r²SCAN predicts that Cu11Ga in Cmmm has a mean atoms-in-molecules (AIM) basin volume for Cu of 11.6 Å3 and a mean atoms-in-molecules (AIM) basin volume for Ga of 12.5 Å3. r²SCAN+rVV10 gives ordered Ga0.5Al0.5F2 in C2/m a mean atoms-in-molecules (AIM) basin volume for Ga of 22.3 Å3, a mean atoms-in-molecules (AIM) basin volume for Al of 3.0 Å3 and a mean atoms-in-molecules (AIM) basin volume for F of 13.2 Å3. r²SCAN+rVV10 predicts that Cs2AgCuCl4 in Fddd has a mean atoms-in-molecules (AIM) basin volume for Cs of 38.4 Å3, a mean atoms-in-molecules (AIM) basin volume for Ag of 21.4 Å3, a mean atoms-in-molecules (AIM) basin volume for Cu of 14.2 Å3 and a mean atoms-in-molecules (AIM) basin volume for Cl of 31.3 Å3. r²SCAN+U predicts that YMgFe2O6 in P1 has a mean atoms-in-molecules (AIM) basin volume for Mg of 5.0 Å3, a mean atoms-in-molecules (AIM) basin volume for Y of 11.7 Å3, a mean atoms-in-molecules (AIM) basin volume for Fe of 7.2 Å3 and a mean atoms-in-molecules (AIM) basin volume for O of 12.4 Å3. r²SCAN gives ScRh2Ga3 in Cmcm a mean atoms-in-molecules (AIM) basin volume for Sc of 12.1 Å3, a mean atoms-in-molecules (AIM) basin volume for Rh of 19.6 Å3 and a mean atoms-in-molecules (AIM) basin volume for Ga of 15.6 Å3. r²SCAN gives ScCuAu2 in Pmmn a mean atoms-in-molecules (AIM) basin volume for Sc of 10.1 Å3, a mean atoms-in-molecules (AIM) basin volume for Cu of 13.5 Å3 and a mean atoms-in-molecules (AIM) basin volume for Au of 21.5 Å3. r²SCAN gives YAlGe2 in I4/mmm a mean atoms-in-molecules (AIM) basin volume for Y of 16.0 Å3, a mean atoms-in-molecules (AIM) basin volume for Al of 9.3 Å3 and a mean atoms-in-molecules (AIM) basin volume for Ge of 27.8 Å3. r²SCAN+rVV10 gives Cs2RbAg3Sb2 in R-3m a mean atoms-in-molecules (AIM) basin volume for Cs of 37.4 Å3, a mean atoms-in-molecules (AIM) basin volume for Rb of 33.5 Å3, a mean atoms-in-molecules (AIM) basin volume for Ag of 28.8 Å3 and a mean atoms-in-molecules (AIM) basin volume for Sb of 44.9 Å3. r²SCAN+rVV10 gives C12H17NO5S in P-1 a mean atoms-in-molecules (AIM) basin volume for C of 9.1 Å3, a mean atoms-in-molecules (AIM) basin volume for H of 5.7 Å3, a mean atoms-in-molecules (AIM) basin volume for O of 16.8 Å3, a mean atoms-in-molecules (AIM) basin volume for N of 13.7 Å3 and a mean atoms-in-molecules (AIM) basin volume for S of 6.9 Å3. r²SCAN+rVV10 predicts that C10H12Cl2CuN4O2 in P-1 has a mean atoms-in-molecules (AIM) basin volume for Cu of 11.0 Å3, a mean atoms-in-molecules (AIM) basin volume for C of 10.0 Å3, a mean atoms-in-molecules (AIM) basin volume for O of 17.6 Å3, a mean atoms-in-molecules (AIM) basin volume for N of 12.7 Å3, a mean atoms-in-molecules (AIM) basin volume for H of 4.7 Å3 and a mean atoms-in-molecules (AIM) basin volume for Cl of 32.1 Å3. r²SCAN predicts that SmIrSi3 in I4mm has a mean atoms-in-molecules (AIM) basin volume for Sm of 17.6 Å3, a mean atoms-in-molecules (AIM) basin volume for Ir of 25.7 Å3 and a mean atoms-in-molecules (AIM) basin volume for Si of 14.6 Å3. r²SCAN predicts that Sr7YbIr2O12 in R32 has a mean atoms-in-molecules (AIM) basin volume for Sr of 16.3 Å3, a mean atoms-in-molecules (AIM) basin volume for Yb of 13.5 Å3, a mean atoms-in-molecules (AIM) basin volume for Ir of 12.3 Å3 and a mean atoms-in-molecules (AIM) basin volume for O of 13.9 Å3. r²SCAN+rVV10 gives C6H12N2O4Pd in P-1 a mean atoms-in-molecules (AIM) basin volume for N of 11.1 Å3, a mean atoms-in-molecules (AIM) basin volume for H of 5.0 Å3, a mean atoms-in-molecules (AIM) basin volume for Pd of 17.7 Å3, a mean atoms-in-molecules (AIM) basin volume for C of 7.0 Å3 and a mean atoms-in-molecules (AIM) basin volume for O of 15.6 Å3. r²SCAN predicts that Ni3Pt2Cu3 in Pmmm has a mean atoms-in-molecules (AIM) basin volume for Ni of 10.6 Å3, a mean atoms-in-molecules (AIM) basin volume for Pt of 17.2 Å3 and a mean atoms-in-molecules (AIM) basin volume for Cu of 10.4 Å3. r²SCAN+rVV10 gives SrLaGaS4 in P2_1/m a mean atoms-in-molecules (AIM) basin volume for Sr of 19.2 Å3, a mean atoms-in-molecules (AIM) basin volume for La of 20.9 Å3, a mean atoms-in-molecules (AIM) basin volume for Ga of 11.4 Å3 and a mean atoms-in-molecules (AIM) basin volume for S of 29.7 Å3. r²SCAN predicts that RhPdPt in Pmmn has a mean atoms-in-molecules (AIM) basin volume for Rh of 13.7 Å3, a mean atoms-in-molecules (AIM) basin volume for Pd of 14.1 Å3 and a mean atoms-in-molecules (AIM) basin volume for Pt of 16.0 Å3. r²SCAN predicts that SrZr(PO4)2 in C2/m has a mean atoms-in-molecules (AIM) basin volume for Sr of 18.1 Å3, a mean atoms-in-molecules (AIM) basin volume for Zr of 10.0 Å3, a mean atoms-in-molecules (AIM) basin volume for P of 2.8 Å3 and a mean atoms-in-molecules (AIM) basin volume for O of 16.5 Å3. r²SCAN gives Ba3Pd2Ag in R-3c a mean atoms-in-molecules (AIM) basin volume for Ba of 31.8 Å3, a mean atoms-in-molecules (AIM) basin volume for Pd of 34.1 Å3 and a mean atoms-in-molecules (AIM) basin volume for Ag of 33.5 Å3. r²SCAN gives HfZrSi in Ima2 a mean atoms-in-molecules (AIM) basin volume for Hf of 18.8 Å3, a mean atoms-in-molecules (AIM) basin volume for Zr of 16.9 Å3 and a mean atoms-in-molecules (AIM) basin volume for Si of 21.1 Å3. r²SCAN gives Mg7Zn3 in C2/m a mean atoms-in-molecules (AIM) basin volume for Mg of 9.1 Å3 and a mean atoms-in-molecules (AIM) basin volume for Zn of 43.6 Å3. r²SCAN gives SrCaPt in Pnma a mean atoms-in-molecules (AIM) basin volume for Sr of 22.3 Å3, a mean atoms-in-molecules (AIM) basin volume for Ca of 15.9 Å3 and a mean atoms-in-molecules (AIM) basin volume for Pt of 46.9 Å3. r²SCAN gives Ca2MnAs2 in Cmc2_1 a mean atoms-in-molecules (AIM) basin volume for Ca of 14.8 Å3, a mean atoms-in-molecules (AIM) basin volume for Mn of 15.7 Å3 and a mean atoms-in-molecules (AIM) basin volume for As of 38.4 Å3. r²SCAN gives TiWCr2 in Fm-3m a mean atoms-in-molecules (AIM) basin volume for Ti of 9.7 Å3, a mean atoms-in-molecules (AIM) basin volume for W of 20.1 Å3 and a mean atoms-in-molecules (AIM) basin volume for Cr of 12.9 Å3. r²SCAN+rVV10 predicts that CsCu3S2 in P-3m1 has a mean atoms-in-molecules (AIM) basin volume for Cs of 38.2 Å3, a mean atoms-in-molecules (AIM) basin volume for Cu of 19.5 Å3 and a mean atoms-in-molecules (AIM) basin volume for S of 30.2 Å3. r²SCAN predicts that Mg2NiSn in P6_3/mmc has a mean atoms-in-molecules (AIM) basin volume for Mg of 6.9 Å3, a mean atoms-in-molecules (AIM) basin volume for Ni of 27.9 Å3 and a mean atoms-in-molecules (AIM) basin volume for Sn of 30.7 Å3. r²SCAN predicts that MgPt7 in Fm-3m has a mean atoms-in-molecules (AIM) basin volume for Mg of 4.9 Å3 and a mean atoms-in-molecules (AIM) basin volume for Pt of 16.7 Å3. r²SCAN gives ScNiB4 in Pbam a mean atoms-in-molecules (AIM) basin volume for Sc of 9.2 Å3, a mean atoms-in-molecules (AIM) basin volume for Ni of 9.5 Å3 and a mean atoms-in-molecules (AIM) basin volume for B of 8.4 Å3. r²SCAN+rVV10 gives InPoI in P2_1/c a mean atoms-in-molecules (AIM) basin volume for In of 24.8 Å3, a mean atoms-in-molecules (AIM) basin volume for Po of 43.9 Å3 and a mean atoms-in-molecules (AIM) basin volume for I of 51.4 Å3. r²SCAN predicts that La2Fe2P2N in C2/m has a mean atoms-in-molecules (AIM) basin volume for La of 20.8 Å3, a mean atoms-in-molecules (AIM) basin volume for Fe of 11.6 Å3, a mean atoms-in-molecules (AIM) basin volume for P of 22.5 Å3 and a mean atoms-in-molecules (AIM) basin volume for N of 12.7 Å3. r²SCAN predicts that Sr2PtZn4Ga3 in P-4m2 has a mean atoms-in-molecules (AIM) basin volume for Sr of 18.8 Å3, a mean atoms-in-molecules (AIM) basin volume for Pt of 25.9 Å3, a mean atoms-in-molecules (AIM) basin volume for Zn of 17.9 Å3 and a mean atoms-in-molecules (AIM) basin volume for Ga of 21.5 Å3. r²SCAN gives LaCuF6 in R-3m a mean atoms-in-molecules (AIM) basin volume for La of 17.3 Å3, a mean atoms-in-molecules (AIM) basin volume for Cu of 6.9 Å3 and a mean atoms-in-molecules (AIM) basin volume for F of 11.9 Å3. r²SCAN predicts that LaPt2In3 in P6/mmm has a mean atoms-in-molecules (AIM) basin volume for La of 23.9 Å3, a mean atoms-in-molecules (AIM) basin volume for Pt of 24.0 Å3 and a mean atoms-in-molecules (AIM) basin volume for In of 20.5 Å3.